We ran transition-state theory on r2SCAN+rVV10 on the reaction C6H5S* + H* → PhSH at a full inhibitor layer of benzenethiol (bound by PhSH + OH* → C6H5S* + H2O; 2.7 per nm²) on amorphous Al2O3 with 7.2 OH per nm² (1.11 nm² cell) (remark: this method missed its lab check on layers' densities and losses; one patch of a glass that a learned potential made; other bonds change too; the reference surface relaxed to a lower form; the slab has a lower form) and found that its Arrhenius activation energy of desorption of the gaseous product (250 °C) is 0.71 eV, its log10 of the prefactor of desorption of the gaseous product in s⁻¹ (250 °C) is 17.4 and its log10 of the rate constant of desorption of the gaseous product in s⁻¹ (250 °C) is 10.7.
We ran transition-state theory on r2SCAN+rVV10 on the reaction O-H* + Si(NCO)4 → O-Si(NCO)3* + HNCO on amorphous SiO2 with 4.1 OH per nm² (1.45 nm² cell, gas at 10 Pa) (remark: not checked against measurements; one patch of a glass that a learned potential made; the slab has a lower form) and found that its Arrhenius activation energy of desorption of the gaseous product (250 °C) is 0.49 eV, its log10 of the prefactor of desorption of the gaseous product in s⁻¹ (250 °C) is 16.8 and its log10 of the rate constant of desorption of the gaseous product in s⁻¹ (250 °C) is 12.1.
We ran transition-state theory on rev-vdW-DF2//r2SCAN+rVV10 on the reaction NH2* + aniline → NHPh* + NH3 on amorphous Si3N4 surface with 4.3 NH2 nm⁻² and 4.3 NH nm⁻² (A = 1.16 nm², P = 10 Pa) (remark: not checked against measurements; its edge-sharing tetrahedra may be unusually reactive; one patch of a glass that a learned potential made; the slab has a lower form; with estimated vibrations) and found that its Arrhenius activation energy of desorption of the gaseous product (250 °C) is 0.46 eV and its log10 of the rate constant of desorption of the gaseous product in s⁻¹ (250 °C) is 12.0.
We ran transition-state theory on HSE06-D3(BJ)//r2SCAN+rVV10 on the reaction O-H* + Ru(EtCp)2 → O-Ru(EtCp)* + EtCpH (Ru(EtCp)2 = bis(ethylcyclopentadienyl)ruthenium) on non-crystalline Ta2O5 with 4.7 surface OH groups per square nanometer (A = 1.27 nm², P = 10 Pa) (remark: not checked against measurements; one patch of a glass that a learned potential made; the slab has a lower form) and found that its Arrhenius activation energy of desorption of the gaseous product (250 °C) is 0.74 eV and its log10 of the rate constant of desorption of the gaseous product in s⁻¹ (250 °C) is 12.5.